r²SCAN gives the Po_Te defect in monoclinic Ag₂TeS₂Se (Cc) (1 in every 8 substituted) a ΔE_sub of -0.01 eV.

PBEsol predicts that the Mn_Cu defect (8-fold site) in orthorhombic Cu₃Sr₅ (Fmmm) (1 in every 12 substituted) has a ΔE_sub of 1.44 eV.

PBEsol gives the P_Te defect (site 4 of 4) in monoclinic Cd₅STe₄ (Cm) (1 in every 12 substituted) a ΔE_sub of 1.41 eV.

r²SCAN predicts that the Br_Se defect in cubic Hg₃MgSe₄ (P4̄3m) (1 in every 16 substituted) has a ΔE_sub of -0.15 eV.